S1 Se2 Te2 Zn5 (space group P1) by PET-MAD-S 1.6 (machine-learned potential) -> formation energy from the elements -0.8 eV per atom
Bi2 Mg1 Sr2 (space group Cmc21) by DFT (r2SCAN) -> formation energy from the elements -1.0 eV per atom
Ag2 Pt3 (space group I4/mmm) by MACE-MPA-0 (machine-learned potential) -> formation energy from the elements 0.0 eV per atom
Ni8 Ta5 (space group R-3m) by hybrid DFT (HSE06) (remark: doubtful: it includes the strain energy of another functional's geometry) -> formation energy from the elements -0.2 eV per atom
C1 O5 Sc5 (space group C2/m) by DFT (PBEsol) -> formation energy from the elements -2.9 eV per atom
Cu1 Hf1 N1 S1 (space group R-3m) by PET-OMat-S (machine-learned potential) -> formation energy from the elements -1.1 eV per atom
CoGa2Al6 (space group Immm) by DFT (PBEsol) -> formation energy from the elements -0.2 eV per atom
Hf3 P1 (space group I-4) by optB88-vdW (remark: doubtful: it includes the strain energy of another functional's geometry) -> formation energy from the elements -0.8 eV per atom
Ni1 Rh1 Ta3 V3 (space group R3) by MS-B86bl -> formation energy from the elements -0.2 eV per atom
Bi1 I1 O2 Ra1 (space group Cmcm) by DFT (r2SCAN) -> formation energy from the elements -2.0 eV per atom
Ba5 S4 Te1 (space group I4/m) by DFT-LDA (remark: doubtful: it includes the strain energy of another functional's geometry) -> formation energy from the elements -2.2 eV per atom
Hf3 S1 Se9 Zr2 (space group Cm), ultrathin sheet, 1 layer by r2SCAN+D3(BJ) -> formation energy from the elements -1.5 eV per atom
Ag1 Ga1 Zn2 (space group R3m) by DFT (r2SCAN) -> formation energy from the elements 0.0 eV per atom
Co1 Ni3 Pt2 Ru1 (space group Imm2) by DFT (r2SCAN) -> formation energy from the elements 0.0 eV per atom
Ni4 Rh1 (space group I4/mmm) by optPBE-vdW (remark: doubtful: it includes the strain energy of another functional's geometry) -> formation energy from the elements 0.1 eV per atom
Al6 Mo2 Sc1 Ti7 (space group C2) by DFT (r2SCAN) (remark: doubtful: it includes the strain energy of another functional's geometry) -> formation energy from the elements -0.4 eV per atom
Ba3 Ca1 H4 Mg4 P4 (space group I4mm) by DFT (r2SCAN) -> formation energy from the elements -0.9 eV per atom
As4 O2 S1 Se3 (space group Cm) by r2SCAN+D3(BJ) -> formation energy from the elements -0.5 eV per atom
Mg2 N1 Sc6 (space group Fm-3m) by DFT (r2SCAN) -> formation energy from the elements -0.5 eV per atom
Pd1 Pt2 Te6 (space group P-31m) by DFT (r2SCAN) -> formation energy from the elements -0.4 eV per atom
Ni3PdCu2Sn2 (space group Pn-3m) by DFT (PBEsol) -> formation energy from the elements -0.2 eV per atom
Al2 Hg1 O6 Sn1 (space group R-3) by DFT-LDA (remark: doubtful: it includes the strain energy of another functional's geometry) -> formation energy from the elements -2.3 eV per atom
BaMoFeP2 (space group I-4m2) by DFT (r2SCAN) (remark: doubtful: it includes the strain energy of another functional's geometry) -> formation energy from the elements -0.8 eV per atom
Al1 Co3 Sc2 (space group R-3m) by DFT (r2SCAN) (remark: doubtful: it includes the strain energy of another functional's geometry) -> formation energy from the elements -0.3 eV per atom